{"formula": "tetragonal Pd3Pt4Sb", "sg": "I4/mmm", "xc": "r2SCAN", "C_abs/V of a small sphere in water (400–700 nm) [μm²/μm³]": 14, "C_abs/V of a small sphere in water (700–1350 nm) [μm²/μm³]": 3.0}
{"formula": "orthorhombic Hf2NiN", "sg": "Cmcm", "xc": "r2SCAN", "Im ε_inter at ħω = 0.5 eV": 68, "Im ε_inter at ħω = 0.75 eV": 39, "Im ε_inter at ħω = 1 eV": 26, "Im ε_inter at ħω = 1.25 eV": 22, "Im ε_inter at ħω = 1.5 eV": 17, "Im ε_inter at ħω = 2 eV": 17}